## copper niobate (CuNb₂O₆) [P1̄]
DFT (PBEsol) results
remark: not the ground state; doubtful
calculated max. energy gap near E_F: 1.094 eV
measured: CuNb2O6 (phase not stated): band gap 1.9 eV (powder, p-type, solution combustion synthesis, calcined at 600 C)

## MgTiGa₂ [P4/mmm], neutral vacancy on the Ti sublattice, 32-atom cell
HSEsol results
DOS near E_F (about ±0.4 eV): 0.328 states/eV per atom

## Zr₂Ni₂Au [P4/mbm], (100) facet, 10.4 Å film
EAM (force field) results
surface formation energy: 1.72 J/m^2

## CsK₂CoO₂ [I4/mmm], neutral vacancy on the Cs sublattice, 30-atom cell, from the pure elements
DFT (PBEsol) results
formation energy E_f: 0.37 eV